r²SCAN on HSE06 geometries run on diamond cubic silicon [No. 227], Zn at an interstitial site, charge +1, spin 1/2, about Td symmetry, nucleus: Si with 4 Si at 2.35 to 2.36 Å, 4.54 Å from the atom with the most spin, mean of 12 alike (remark: probably depends on the cell's size; the isotropic part lacks core polarization) finished: ²⁹Si isotropic hyperfine coupling constant = -2.96 MHz, axial component b of the ²⁹Si hyperfine tensor (A∥ = a + 2b) = -1.00 MHz